Computed values

Compound, Space group, System, Functional, Remark, Result
tetragonal CoAl4, #139, applied [110]–[001] shear of +1.12%, DFT (PBEsol), -, electron-phonon coupling constant λ 0.327; electrons' mean free path at 300 K 12.59 nm
monoclinic MgAg2Al2, #12, +1.2% (001) biaxial strain, DFT (r2SCAN), -, longest distance from Ag to its first shell of neighbours 3.081 Å; strain normal to the (001) plane -1.597 %
tetragonal LaScRh, #129, -, hybrid DFT (HSE06), -, volume 24 Å³ per atom
monoclinic Nb4S7Se, #8, -, HSE06+D3(BJ), -, formation energy -1.2 eV per atom
cubic SrLaIr4, #216, -, PET-OMat-S (machine-learned potential), -, longitudinal speed of sound in a polycrystal 3.946 km/s; transverse speed of sound in a polycrystal 1.915 km/s; elastic Debye temperature 238.6 K
tetragonal KRb3Sr4BiAs3, #107, -, optPBE-vdW, -, volume 42 Å³ per atom
tetragonal TaGe, #109, -, DFT (r2SCAN), -, lowest optical phonon at the zone centre (negative if imaginary) 91.36 cm⁻¹
tetragonal CsCuC2, #123, -, DFT-LDA, -, volume 26 Å³ per atom
cubic ZrPdAuSn, #216, -, vdW-DF3-opt1, without LO-TO splitting, highest zone-center phonon 140 cm⁻¹
SrCu4Ag, F-43m, on the lattice of SrPd4Ag, hybrid DFT (HSE06), -, computed band gap 0.0 eV
TlCuAgInCl6, R3, -, DFT-LDA, -, volume 25 Å³ per atom
cubic Ba4Cu, #221, -, DFT (PBEsol), -, "Drude plasma energy (mean over directions) 1.937 eV; resistivity times mean free path, ρλ (mean over directions) 44.08 10⁻¹⁶ Ω m²; Poisson's ratio (Hill average) 0.259; longitudinal speed of sound in a polycrystal 2.411 km/s; transverse speed of sound in a polycrystal 1.375 km/s; elastic Debye temperature 122.9 K"
rhombohedral Pb3CdS2Se2, #160, applied [11-20]–[1-100] shear of +3.6%, PET-MAD-S 1.6 (machine-learned potential), -, lowest optical phonon at the zone centre (negative if imaginary) 32.70 cm⁻¹
orthorhombic ScSeO, #64, -, r2SCAN+D3(BJ)-ATM, -, volume 15 Å³ per atom
trigonal InGa3Sb2As2, #156, -, PET-OMat-S (machine-learned potential), -, volume 28 Å³ per atom
tetragonal Nb2PtNi, #139, -, hybrid DFT (HSE06), -, computed band gap 0.0 eV
hexagonal Au2Ga, #194, -, MS-B86bl, -, computed band gap 0.0 eV
hexagonal YPdP, #194, same cell size and shape as LaPdP, DFT (r2SCAN), without LO-TO splitting, highest zone-center phonon 237 cm⁻¹
In4NP2As, P3m1, -, PET-MAD-S 1.6 (machine-learned potential), without LO-TO splitting, highest zone-center phonon 521 cm⁻¹
triclinic Ge2AsPSe2, #2, -, MACE-MPA-0+D3(BJ) (machine-learned potential), -, formation energy -0.1 eV per atom
orthorhombic Hf2TiN, #71, -, DFT-LDA, -, volume 15 Å³ per atom
tetragonal Al4PAs3, #121, -, DFT (PBEsol), -, static dielectric constant 11
tetragonal Rb2SeCl4IBr, #107, applied [100]–[001] shear of +2.25%, DFT (PBEsol), -, energy relative to the unstrained cell 0.381 meV/atom; shear stress 0.183 GPa
marcasite-type FeSe2, Pnnm, +2% biaxial strain in the (010) plane, DFT-LDA, -, computed smallest direct gap 0.630 eV